First-principles data

| formula | symmetry | case | functional | cell volume per atom [Å^3/atom] |
|---|---|---|---|---|
| Sc3AlN4 | I4/mmm | -0.5% biaxial strain in the (001) plane | vdW-DF-cx | 10.6 |